borophosphosilicate glass with three B and two P to 14 Si (modelled as Si28B6P4O75), reaction P=O + H2 → P(H)-OH of one molecule with one P=O bond, at one 1.46 Å bond picked for a low transition state, with the attacked P bonded to O at 1.46, O at 1.56, O at 1.57 and O at 1.58 Å, and the double bond's O to 1 P by r²SCAN on r²SCAN+rVV10 geometries (remark: not checked against measurements; the glass is a bond-switching model) => ΔE(free molecule + empty glass → pre-reaction complex) 0.30 eV
TiSi<sub>2</sub>O<sub>6</sub> (amorphous), reaction Si-O + H2O → Si-OH + H-O of one molecule with one Si-O bond, at one 1.64 Å bond selected for low product energy, attacked Si coordinated by 4 O, leaving O by 1 Si and 1 Ti, Si–O–Ti angle 140° by r²SCAN on r²SCAN+rVV10 geometries (remark: not checked against measurements; a learned potential made the glass; other bonds change too; the search is unsure in glasses with a metal) => ΔE(free molecule + empty glass → pre-reaction complex) -0.85 eV
hydrogenated amorphous silicon carbide (SiC:H) with 42% H (modelled as Si40C44H60), reaction Si-C + HCl → Si-Cl + H-C of one molecule with one Si-C bond, at one 1.95 Å bond picked as typical, with the attacked Si bonded to 1 H and 3 C, and the leaving C to 4 Si at angles of 108°, 109° and 110° to the bond by PBE0-D3(BJ) on r²SCAN+rVV10 geometries (remark: not checked against measurements; the glass is a bond-switching model) => ΔE(free molecule + empty glass → pre-reaction complex) 0.61 eV
GeSe<sub>2</sub> (amorphous), reaction Ge-Se + HBr → Ge-Br + H-Se of one molecule with one Ge-Se bond, single site chosen for a low-energy product: bond length 2.44 Å, Ge under attack with 2 Se neighbors, departing Se with 2 Ge neighbors and a bond angle of 94° by r²SCAN on r²SCAN+rVV10 geometries (remark: not checked against measurements; a learned potential made the glass) => ΔE(free molecule + empty glass → pre-reaction complex) 0.21 eV
amorphous LaAlO3, reaction Al-O + CH3OH → Al-OCH3 + H-O of one molecule with one Al-O bond, at one 1.72 Å bond picked for a low transition state, with the attacked Al bonded to 4 O, and the leaving O to 1 Al and 2 La at angles of 103° and 143° to the bond by r²SCAN+rVV10 (remark: not checked against measurements; a learned potential made the glass; other bonds change too; the search is unsure in glasses with a metal) => ΔE(free molecule + empty glass → pre-reaction complex) 0.11 eV
As<sub>2</sub>Se<sub>3</sub> (amorphous), reaction As-As + HCl → As-Cl + H-As of one molecule with one As-As bond, one 2.55 Å As–As bond picked for a low transition state, attacked As bonded to 2 Se and 1 As, leaving As bonded to 1 Se and 2 As at 85° and 101° to the bond by PBE0-D3(BJ) on r²SCAN+rVV10 geometries (remark: not checked against measurements; a learned potential made the glass) => ΔE(free molecule + empty glass → pre-reaction complex) -0.55 eV
amorphous SiOC (9 at.% C, no H, modeled as Si<sub>42</sub>C<sub>10</sub>O<sub>64</sub>), reaction Si-O + HBr → Si-Br + H-O of one molecule with one Si-O bond, single site chosen for a low-energy product: bond length 1.67 Å, Si under attack with 4 O neighbors, departing O with 2 Si neighbors and a bond angle of 133° by r²SCAN+rVV10 (remark: not checked against measurements; the glass is a bond-switching model) => ΔE(free molecule + empty glass → pre-reaction complex) -0.54 eV
a-Si:H with 10 at.% H (H<sub>12</sub>Si<sub>108</sub> model), reaction Si-Si + HCl → Si-Cl + H-Si of one molecule with one Si-Si bond, one bond chosen as typical (2.29 Å), attacked Si coordinated by 1 H and 3 Si, leaving Si by 4 Si, angles to the bond 103°, 113°, 123° by r²SCAN on r²SCAN+rVV10 geometries (remark: not checked against measurements; a learned potential made the glass; some cells of the glass have a lower form) => ΔE(free molecule + empty glass → pre-reaction complex) 1.17 eV
InGaZnO<sub>4</sub> (amorphous), reaction Zn-O + H2S → Zn-SH + H-O of one molecule with one Zn-O bond, typical site, 1.92 Å Zn–O bond between the attacked Zn (bonded to 4 O) and the leaving O (bonded to 1 Ga, 1 Zn and 1 In, at 110° and 113° to the bond) by r²SCAN on r²SCAN+rVV10 geometries (remark: not checked against measurements; a learned potential made the glass; other bonds change too; the search is unsure in glasses with a metal) => ΔE(free molecule + empty glass → pre-reaction complex) 4.16 eV
Si<sub>2</sub>N<sub>2</sub>O (amorphous), reaction Si-N + HCl → Si-Cl + H-N of one molecule with one Si-N bond, one site picked for a low product, d(Si–N) = 1.87 Å, CN(attacked Si) = 1 O + 3 N, CN(leaving N) = 3 Si, ∠Si–N–Si = 89° and 153° to this bond by PBE0-D3(BJ) on r²SCAN+rVV10 geometries (remark: not checked against measurements; a learned potential made the glass) => ΔE(free molecule + empty glass → pre-reaction complex) 0.06 eV
HfSiO<sub>4</sub> (amorphous), reaction Hf-O + H2S → Hf-SH + H-O of one molecule with one Hf-O bond, one representative bond of length 2.07 Å between the attacked Hf (bound to 6 O) and the departing O (bound to 1 Si and 2 Hf, at 100° and 141° to the bond) by r²SCAN on r²SCAN+rVV10 geometries (remark: not checked against measurements; a learned potential made the glass; the search is unsure in glasses with a metal) => ΔE(free molecule + empty glass → pre-reaction complex) 1.57 eV
Si<sub>4</sub>O<sub>5</sub>N<sub>2</sub> (amorphous), reaction Si-N + HCl → Si-Cl + H-N of one molecule with one Si-N bond, cleavage of one 1.75 Å bond selected for a low-lying TS, attacked Si coordinated to 2 O and 2 N, departing N to 3 Si at 115° and 129° relative to the cleaved bond by r²SCAN+rVV10 (remark: not checked against measurements; a learned potential made the glass) => ΔE(free molecule + empty glass → pre-reaction complex) -0.48 eV
Ta<sub>2</sub>O<sub>5</sub> (amorphous), reaction Ta-O + CH3OH → Ta-OCH3 + H-O of one molecule with one Ta-O bond, one representative bond, d(Ta–O) = 2.03 Å, forming ∠Ta–O–Ta = 130° and 135°, attacked Ta bound to 6 O, leaving O to 3 Ta by r²SCAN+rVV10 (remark: not checked against measurements; a learned potential made the glass; other bonds change too; the search is unsure in glasses with a metal) => ΔE(free molecule + empty glass → pre-reaction complex) 0.32 eV
SrTiO<sub>3</sub> (amorphous), reaction Sr-O + H2 → Sr-H + H-O of one molecule with one Sr-O bond, site picked for a low product: 2.47 Å bond, attacked Sr coordinated by 8 O, leaving O coordinated by 1 Ti and 2 Sr at 102°, 117° to the bond by rev-vdW-DF2 on r²SCAN+rVV10 geometries (remark: not checked against measurements; a learned potential made the glass; other bonds change too; the search is unsure in glasses with a metal) => ΔE(free molecule + empty glass → pre-reaction complex) 0.38 eV
amorphous CaMgSi2O6, reaction Mg-O + NH3 → Mg-NH2 + H-O of one molecule with one Mg-O bond, at one 2.19 Å bond picked as typical, with the attacked Mg bonded to 6 O, and the leaving O to 1 Si, 2 Mg and 1 Ca at angles of 93°, 113° and 138° to the bond by PBE0-D3(BJ) on r²SCAN+rVV10 geometries (remark: not checked against measurements; a learned potential made the glass; other bonds change too; the search is unsure in glasses with a metal) => ΔE(free molecule + empty glass → pre-reaction complex) -0.39 eV
MgSiO<sub>3</sub> (amorphous), reaction Si-O + H2 → Si-H + H-O of one molecule with one Si-O bond, for one 1.56 Å Si–O bond chosen for a low-energy transition state, attacked Si bonded to 4 O, leaving O bonded to 1 Si and 1 Mg with a bond angle of 144° by rev-vdW-DF2 on r²SCAN+rVV10 geometries (remark: not checked against measurements; a learned potential made the glass; the search is unsure in glasses with a metal) => ΔE(free molecule + empty glass → pre-reaction complex) -0.08 eV
GeO<sub>2</sub> (amorphous), reaction Ge-O + NH3 → Ge-NH2 + H-O of one molecule with one Ge-O bond, one representative site, d(Ge–O) = 1.77 Å, ∠Ge–O–Ge = 113°, attacked Ge bound to 4 O, leaving O to 2 Ge by r²SCAN on r²SCAN+rVV10 geometries (remark: not checked against measurements; a learned potential made the glass; other bonds change too) => ΔE(free molecule + empty glass → pre-reaction complex) -0.97 eV
GeSe (amorphous), reaction Ge-Ge + H2 → Ge-H + H-Ge of one molecule with one Ge-Ge bond, for one 2.72 Å bond taken as typical, between an attacked Ge with 2 Se and 1 Ge nearest neighbours and a leaving Ge with 2 Se and 2 Ge at 114°, 115° and 127° to the bond by r²SCAN on r²SCAN+rVV10 geometries (remark: not checked against measurements; a learned potential made the glass) => ΔE(free molecule + empty glass → pre-reaction complex) 0.11 eV
amorphous TiO2, reaction Ti-O + CH3OH → Ti-OCH3 + H-O of one molecule with one Ti-O bond, at one 1.95 Å bond picked as typical, with the attacked Ti bonded to 6 O, and the leaving O to 3 Ti at angles of 107° and 135° to the bond by r²SCAN+rVV10 (remark: not checked against measurements; a learned potential made the glass; other bonds change too; the search is unsure in glasses with a metal) => ΔE(free molecule + empty glass → pre-reaction complex) 2.76 eV
HfAl<sub>2</sub>O<sub>5</sub> (amorphous), reaction Hf-O + NH3 → Hf-NH2 + H-O of one molecule with one Hf-O bond, one representative bond of length 2.12 Å between the attacked Hf (bound to 6 O) and the departing O (bound to 2 Al and 1 Hf, at 117° and 132° to the bond) by r²SCAN on r²SCAN+rVV10 geometries (remark: not checked against measurements; a learned potential made the glass; other bonds change too; the search is unsure in glasses with a metal) => ΔE(free molecule + empty glass → pre-reaction complex) 0.68 eV
Si<sub>44</sub>O<sub>66</sub> model of amorphous SiOₓ with x = 1.5, reaction Si-Si + H2 → Si-H + H-Si of one molecule with one Si-Si bond, at one 2.41 Å bond picked as typical, with the attacked Si bonded to 4 Si, and the leaving Si to 2 O and 2 Si at angles of 102°, 110° and 118° to the bond by PBE0-D3(BJ) on r²SCAN+rVV10 geometries (remark: not checked against measurements; the glass is a bond-switching model) => ΔE(free molecule + empty glass → pre-reaction complex) -0.17 eV
amorphous SiO2 with one OH group to six Si (modelled as Si36O75H6), reaction Si-OH + H2S → Si-SH + H2O of one molecule with one Si-OH bond, at one 1.61 Å bond picked for a low transition state, with the attacked Si bonded to 4 O, and the leaving O to 1 H and 1 Si at an angle of 125° to the bond by r²SCAN on r²SCAN+rVV10 geometries (remark: not checked against measurements; the glass is a bond-switching model) => ΔE(free molecule + empty glass → pre-reaction complex) -0.11 eV
carbon-doped oxide (SiCOH) with one CH3 for every three Si (amorphous Si<sub>30</sub>C<sub>10</sub>O<sub>55</sub>H<sub>30</sub> model), reaction Si-CH3 + H2S → Si-SH + CH4 of one molecule with one Si-CH3 bond, a single typical 1.83 Å bond between the attacked Si (bound to 3 O, 1 C) and the leaving C (bound to 3 H, 1 Si, angles to the bond 110°, 111°, 112°) by r²SCAN+rVV10 (remark: not checked against measurements; the glass is a bond-switching model) => ΔE(free molecule + empty glass → pre-reaction complex) -0.42 eV
amorphous silicon nitride with excess silicon and 13 at.% incorporated H (SiN:H, simulated as Si<sub>52</sub>N<sub>56</sub>H<sub>16</sub>), reaction Si-N + HCl → Si-Cl + H-N of one molecule with one Si-N bond, for one typical Si–N bond of length 1.75 Å, Si bound to 1 H and 3 N, departing N bound to 3 Si, Si–N–Si angles of 108° and 133° to this bond by r²SCAN+rVV10 (remark: not checked against measurements; the glass is a bond-switching model) => ΔE(free molecule + empty glass → pre-reaction complex) 1.16 eV
organosilicate glass (SiCOH) with CH3/Si = 1 (Si<sub>22</sub>C<sub>22</sub>O<sub>33</sub>H<sub>66</sub> model), reaction Si-O + H2S → Si-SH + H-O of one molecule with one Si-O bond, at one 1.65 Å bond in a bridge with Si–O–Si angle 128°, chosen for an energetically low product, nearest neighbours 3 O and 1 C for the attacked Si and 2 Si for the leaving O by PBE0-D3(BJ) on r²SCAN+rVV10 geometries (remark: not checked against measurements; the glass is a bond-switching model) => ΔE(free molecule + empty glass → pre-reaction complex) -0.24 eV
amorphous Ga2O3, reaction Ga-O + H2 → Ga-H + H-O of one molecule with one Ga-O bond, at one 1.79 Å bond picked for a low transition state, with the attacked Ga bonded to 4 O, and the leaving O to 2 Ga at an angle of 103° to the bond by rev-vdW-DF2 on r²SCAN+rVV10 geometries (remark: not checked against measurements; a learned potential made the glass; other bonds change too; the search is unsure in glasses with a metal; includes a lasting rearrangement of the glass) => ΔE(free molecule + empty glass → pre-reaction complex) -0.05 eV
GeS<sub>2</sub> (amorphous), reaction S-S + HCl → S-Cl + H-S of one molecule with one S-S bond, typical single bond, r = 2.06 Å, attacked S (1 S, 1 Ge), leaving S (1 S, 1 Ge, 94° to the bond) by r²SCAN+rVV10 (remark: not checked against measurements; a learned potential made the glass) => ΔE(free molecule + empty glass → pre-reaction complex) -0.33 eV
amorphous WO3, reaction W-O + HF → W-F + H-O of one molecule with one W-O bond, at one 1.94 Å bond picked as typical, with the attacked W bonded to 6 O, and the leaving O to 2 W at an angle of 121° to the bond by rev-vdW-DF2 on r²SCAN+rVV10 geometries (remark: not checked against measurements; a learned potential made the glass; its cells are open ones, with large voids; the search is unsure in glasses with a metal) => ΔE(free molecule + empty glass → pre-reaction complex) -0.28 eV
Si<sub>40</sub>O<sub>70</sub> model of amorphous SiOₓ with x = 1.75, reaction Si-Si + HCl → Si-Cl + H-Si of one molecule with one Si-Si bond, for one 2.34 Å bond taken as typical, between an attacked Si with 3 O and 1 Si nearest neighbours and a leaving Si with 3 O and 1 Si at 102°, 115° and 120° to the bond by r²SCAN on r²SCAN+rVV10 geometries (remark: not checked against measurements; the glass is a bond-switching model) => ΔE(free molecule + empty glass → pre-reaction complex) 0.03 eV
ZrO<sub>2</sub> (amorphous), reaction Zr-O + H2S → Zr-SH + H-O of one molecule with one Zr-O bond, one bond selected for low E<sub>TS</sub>, r = 2.01 Å, CN(attacked Zr) = 6 O, CN(leaving O) = 3 Zr, θ(Zr–O–Zr) = 99° and 151° relative to the bond by rev-vdW-DF2 on r²SCAN+rVV10 geometries (remark: not checked against measurements; a learned potential made the glass; other bonds change too; the search is unsure in glasses with a metal) => ΔE(free molecule + empty glass → pre-reaction complex) 1.20 eV
porous organosilicate glass (SiCOH) with two methyl groups to three Si (modelled as Si27C18O45H54), reaction Si-CH3 + H2S → Si-SH + CH4 of one molecule with one Si-CH3 bond, at one 1.84 Å bond picked as typical, with the attacked Si bonded to 3 O and 1 C, and the leaving C to 3 H and 1 Si at angles of 110°, 111° and 111° to the bond by r²SCAN on r²SCAN+rVV10 geometries (remark: not checked against measurements; the glass is a bond-switching model) => ΔE(free molecule + empty glass → pre-reaction complex) -0.19 eV